DFT results

1. monoclinic MoO6W (space group No. 7): a switching path (energies and Berry phases in r²SCAN+U) intrinsic ferroelectric switching field Esw 22.0 MV/cm
2. rhombohedral Al3C5Hf3 (space group No. 160): r2SCAN V/N 11.9 A^3/atom
3. Hf3B2C2 (space group R-3m): r2SCAN bulk resistivity at room temperature 13.7 micro-ohm cm
4. rhombohedral cadmium aluminum oxide (space group No. 148): r²SCAN, at 300 K with vibrations r2SCAN volume at 300 K including vibrational effects 13.45 A^3/atom
5. ScMgAl2 (space group P3m1): phonons alone in r²SCAN, at 300 K electron λ_mfp (300 K, r2SCAN, any SOC correction applied) 5.3 nm, resistivity due to phonon scattering at 300 K, calculated with the r2SCAN functional and any correction for spin-orbit interaction 38.33 micro-ohm cm
6. tetragonal Ba4GaO12Sb3 (space group No. 141): r²SCAN+rVV10 E_f -2.38 eV atom⁻¹
7. Ba2YbAl2O6 (space group R-3m): r2SCAN mass density 5.76 g/cm^3, formation energy with respect to competing phases 41 meV atom⁻¹, cohesive energy per atom 5.93 eV atom⁻¹
8. NaAgSb2 (space group P212121): r2SCAN highest principal lattice thermal conductivity (LTC) at 300 K from an r2SCAN phonon BTE calculation 0.70 W/mK
9. ZnInGaSnO6 (space group R3): HSE06 calculated energy gap 3.28 eV
10. cubic As4Au3La3 (space group No. 220): r²SCAN, quasi-harmonic to first order αV/3 at 300 K (r2SCAN) 15.2 ×10⁻⁶ K⁻¹, linear thermal expansivity α averaged from 300 K to 1000 K using the r2SCAN meta-GGA 15.4 ×10⁻⁶ K⁻¹, average Grüneisen parameter at 300 K (r2SCAN) 2.26, (∂P/∂T)_V at 300 K (r2SCAN) 3.82 MPa/K
11. monoclinic hafnium(IV) oxide (space group No. 14): r²SCAN, harmonic lowest zone-center optical phonon frequency from r2SCAN (imaginary modes shown as negative) -113 cm⁻¹, r2SCAN maximum zone-center phonon frequency without the nonanalytic correction 776 cm⁻¹, lowest phonon frequency at cell-doubling wave vectors from r2SCAN (negative values denote imaginary modes) -106 cm⁻¹, largest imaginary phonon frequency (r2SCAN, given as negative, 0 if none) -113 cm⁻¹, maximum phonon frequency (r2SCAN) 784 cm⁻¹ [measured: HfO2 (monoclinic, P21/c): highest zone-centre phonon 774 cm⁻¹ (highest Raman-active mode, Raman spectroscopy)]
12. tetragonal Au3InPd4 (space group No. 139): r2SCAN mass density 14.29 g/cm^3, formation energy with respect to competing phases 10 meV atom⁻¹, cohesive energy per atom 3.94 eV atom⁻¹, D(EF) 0.27 per eV per atom
13. MgTi4S7 (space group P-3m1): r²SCAN+rVV10 mass density 3.38 g/cm^3, formation energy with respect to competing phases 140 meV atom⁻¹, cohesive energy per atom 5.12 eV atom⁻¹, D(EF) 0.38 per eV per atom
14. tetragonal P2Si3Zn (space group No. 119), temperature: 300: HSE06 BTE-calculated κ_latt in the direction of easiest heat flow at 300 K (DFT-HSE06) 45.55 W/mK, orientation-averaged phonon thermal conductivity at 300 K excluding phonon-isotope scattering (BTE with the HSE06 hybrid functional) 41.69 W/mK, four-phonon scattering fraction for heat-carrying phonons at 300 K (BTE, HSE06) 6.4 %, Λ at κ_cum/κL = 0.5 (HSE06 phonon BTE, 300 K) 420.6 nm, BTE-calculated a-axis lattice thermal conductivity κL at T = 300 K at the HSE06 level 45.55 W/mK, κ_lat along the b axis at 300 K from the phonon Boltzmann equation in HSE06 45.55 W/mK
15. monoclinic S3Se3Zr2 (space group No. 6): r²SCAN+rVV10 E_f -1.31 eV atom⁻¹
16. trigonal AuCuInSb (space group No. 156): r2SCAN bulk modulus K 90 GPa
17. tetragonal BeLi2SnTe4 (space group No. 121), (101) facet: r²SCAN+rVV10 VBM depth below vacuum 5.40 eV
18. Cs2Hf6O13 (space group C2/m), temperature: 300: r2SCAN phonon thermal conductivity along the c axis at 300 K from r2SCAN Boltzmann transport calculations 4.12 W/mK
19. rhombohedral Nb4O5Ti (space group No. 166): PBEsol V/N 12.0 A^3/atom
20. tetragonal MgO6SiTe (space group No. 102), (100) facet: r2SCAN VBM depth below vacuum 8.18 eV
21. MgCd7Te16 (space group P-1), temperature: 300: r²SCAN+rVV10 highest principal lattice thermal conductivity (LTC) at 300 K from an r2SCAN phonon BTE calculation 0.77 W/mK, direction-averaged phonon thermal conductivity of the isotopically pure crystal at 300 K from the Boltzmann transport equation with r2SCAN 0.76 W/mK, four-phonon (4ph) share of scattering among the phonons responsible for heat transport at 300 K from the Peierls–Boltzmann equation in r2SCAN 9.7 %, phonon mean free path at 50% cumulative lattice thermal conductivity at 300 K (BTE, r2SCAN) 26.7 nm, aa component of the lattice thermal conductivity tensor at 300 K (BTE with r2SCAN force constants) 0.77 W/mK, κL along b at 300 K (r2SCAN, phonon BTE) 0.76 W/mK
22. hexagonal Ti2Zr (space group No. 191): r2SCAN E_f 0.03 eV atom⁻¹
23. trigonal silver monoiodide (space group No. 154): r²SCAN+D4 net magnetic moment μ 0.00 μB per atom
24. triclinic As5Sn2 (space group No. 2): Boltzmann equation in r²SCAN (remark: without scattering by electrons; metallic, and in good metals electrons carry most of the heat; the lattice part leaves out scattering by electrons, so may be too high) maximum-to-minimum directional phonon thermal conductivity ratio at 300 K from the r²SCAN functional 3.5, κ_lat along the lowest-conductivity axis (T = 300 K, r²SCAN) 1.04 W/mK, average κL at 300 K (BTE, r2SCAN) 2.64 W/mK